1. orthorhombic ZnAuLaGe in Amm2: r2SCAN shear modulus 38 GPa, Young's modulus 100 GPa